Calculated properties

| Crystal | System | Functional | Remark | Te 3d binding energy minus that of tellurium substituting for silicon in charge state +2 [eV] |
|---|---|---|---|---|
| c-silicon | Te_Si-O_i associate, charge 0, atom: Te with 4 Si at 2.60 to 2.69 Å and 1 O at 3.05 Å, part of the defect | PBEsol ΔSCF on r2SCAN geometries | such values missed their lab check, which had only other elements; one k-point can split like atoms by about 0.3 eV; less sure, as charge may have moved towards the hole | -1.19 |